Computed values

Formula	Case	Method	Remark	Net spin moment (charge state +2) [μB]	Largest Hirshfeld spin of one atom, on C (charge state +2) [μB]
a C vacancy with added 3 H near the interface of SiO2 on the polar faces of 4H-SiC	3.8 Å into the 4H-SiC from interface 1, the Si face, (0001), of 4H-SiC against SiO2	DFT-HSE06	one site in one model	1	0.55